We ran r2SCAN on the recoil ejection of SiHCl2 from the surface of HCl-modified H:Si0.5Ge0.5(100)-(2×1) (4.9 added HCl/nm², originally one H per dimer atom) (recoil group: whole SiHCl2, direction: outward normal, surface attachment: 1 Si-Ge bond, depth of group's Si below highest atom: 2.42 Å, cell: 1.22 nm², temperature: 0 K) (remark: not checked against measurements) and found that its unrelaxed binding energy of SiHCl2 (cost of removal as a neutral unit, all atoms fixed) is 2.45 eV.
We ran r2SCAN on the recoil ejection of Mo from the surface of (110) surface of molybdenum, initially bare, with 3.6 nitrogen atoms added per square nanometer (Mo launched straight out along the surface normal, 10×Mo-Mo + 1×Mo-N bonds, 1.08 Å under the highest atom, A = 0.84 nm², T = 0 K) (remark: this method missed its lab check on differences between elements' cohesive energies) and found that its energy to remove a neutral Mo atom to infinity without relaxation is 8.75 eV.
When the recoil ejection of Cl from the surface of Si(100)-(2×1), with one H on each dimer atom, then modified (added HCl: 5.1 per nm²) (kick along the outward normal to the Cl atom, which has 1 Cl-Si bond to the surface and is outermost, 1.18 nm² cell at 0 K) is calculated with PBEsol on r2SCAN geometries (remark: the same calculation in r2SCAN missed its lab check on differences between elements' cohesive energies), the energy to remove a neutral Cl atom to infinity without relaxation is 4.71 eV.
When the recoil ejection of Zn from the surface of Br-for-OH exchanged (3.4 nm⁻²) reconstructed amorphous InGaZnO4 with OH (out-of-plane outward kick to Zn, surface bonds 3 Zn-O and 1 Zn-Br, 1.80 Å below the highest atom, 1.16 nm² cell, T 0 K) is calculated with HSE06 on r2SCAN geometries (remark: not checked against measurements; a learned potential made the glass), the energy to remove a neutral Zn atom to infinity without relaxation is 7.52 eV.